Calculated properties

Calculations on K2CaTe2 (Ibam) with HSE06 yield a calculated direct band gap of 3.253 eV.